{"formula": "trisilylamine adsorbed on amorphous HfO2 with 6.7 OH per nm²", "case": "undissociated, 0.84 molecules/nm²", "xc": "r²SCAN+rVV10", "remark": "one small patch, and a learned potential made the glass", "shortest bond length between an H atom of the adsorbate and an Hf atom of the surface [Å]": 2.44, "largest adsorption-induced change in Si-N bond length [Å]": -0.011}